## Pb2ZrTiO6 (R3m), Ga substituting for Ti, 1 in 4
rev-vdW-DF2 results
remark: doubtful: it includes the strain energy of another functional's geometry
substitutional energy: 5.9 eV

## InGaAl4Sb6 (Pm), Pb substitutional on In (Pb_In), 1 of 4 replaced
DFT-PBEsol results
remark: doubtful
substitutional energy: 1.0 eV

## Sc6InAl5 (C2/m), Ga substitutional on Al (Ga_Al) (site 3 of 3), 1 of 10 replaced
DFT (LDA) results
remark: doubtful: it includes the strain energy of another functional's geometry
substitutional energy: -0.3 eV

## La3AgSnS7 (P6_3), I substitutional on S (I_S) (site 3 of 3), 1 of 28 replaced
DFT-PBEsol results
substitutional energy: 1.6 eV

## YCoGa (P31m), Hg substitutional on Ga (Hg_Ga), 1 of 9 replaced
BEEF-vdW results
remark: doubtful: it includes the strain energy of another functional's geometry
substitutional energy: 1.2 eV

## Pd2In3 (P-3m1), Nb substitutional on Pd (Nb_Pd), 1 of 12 replaced
DFT-HSE06 results
remark: doubtful
substitutional energy: 2.9 eV

## CaTi2O4 (Cmcm), Fe substitutional on Ca (Fe_Ca), 1 of 6 replaced
DFT-PBEsol results
substitutional energy: 5.2 eV

## YIrAl4Si2 (P4/mmm), Pd substitutional on Ir (Pd_Ir), 1 of 4 replaced
MS-PBEl results
remark: doubtful: it includes the strain energy of another functional's geometry
substitutional energy: 0.7 eV

## PuPt5 (Cm), Fe substitutional on Pt (Fe_Pt) (site 3 of 3), 1 of 30 replaced
PET-OMat-S (machine-learned potential) results
substitutional energy: 0.2 eV

## Rb2N3I (P4/mbm), As substitutional on N (As_N) (5-fold site), 1 of 12 replaced
DFT-r2SCAN results
substitutional energy: 1.1 eV

## rhombohedral BaBiO3 (R-3), Co substituting for Bi (site 2 of 2), 1 in 6
DFT-PBEsol results
remark: doubtful
substitutional energy: 1.3 eV

## Ca4Ag2InGa (R-3m), Zn substituting for Ga, 1 in 4
r2SCAN+SOC results
remark: doubtful: it includes the strain energy of another functional's geometry
substitutional energy: 0.5 eV

## indium gallium zinc oxide (R3m), Sr substitutional on In (Sr_In), 1 of 4 replaced
r2SCAN+D4 results
remark: doubtful: it includes the strain energy of another functional's geometry
substitutional energy: 0.1 eV

## Ti2GaC MAX phase (P6_3/mmc), Li substitutional on Ga (Li_Ga), 1 of 8 replaced
DFT-HSE06 results
substitutional energy: 2.1 eV

## tungstic oxide (P2_12_12_1), Ta substitutional on W (Ta_W), 1 of 8 replaced
DFT-PBEsol results
remark: doubtful
substitutional energy: -0.4 eV

## L21 MnRu2Ga, In substitutional on Ga (In_Ga), 1 of 8 replaced
DFT-r2SCAN results
remark: not the ground state
substitutional energy: 1.3 eV

## RhPd7 (Fm-3m), Mn substitutional on Rh (Mn_Rh), 1 of 4 replaced
MACE-MPA-0 (machine-learned potential) results
substitutional energy: -1.1 eV

## La2IrRhP2O2 (P-4m2), In substituting for Rh, 1 in 4
DFT-PBEsol results
substitutional energy: 3.2 eV

## purple gold (AuAl2), Ag substitutional on Au (Ag_Au), 1 of 8 replaced
WC results
remark: doubtful: it includes the strain energy of another functional's geometry
substitutional energy: 1.3 eV

## Cu7Al6 (R-3m), Ag substitutional on Cu (Ag_Cu) (12-fold site), 1 of 28 replaced
DFT-PBEsol results
remark: doubtful
substitutional energy: 0.6 eV

## Y5NiSe4 (I4/m), Br substitutional on Se (Br_Se), 1 of 12 replaced
OFR2 results
remark: doubtful: it includes the strain energy of another functional's geometry
substitutional energy: 1.1 eV

## NiAs-type titanium(II) selenide, Fe substitutional on Ti (Fe_Ti), 1 of 18 replaced
AM05 results
remark: doubtful: it includes the strain energy of another functional's geometry
substitutional energy: 3.7 eV

## InAl3N2P2 (Pm), Sn substituting for In, 1 in 4
DFT-PBEsol results
substitutional energy: 0.9 eV

## WMoS2Te2 (R3m), Cr substitutional on Mo (Cr_Mo), 1 of 4 replaced
r2SCAN+rVV10 results
substitutional energy: 0.9 eV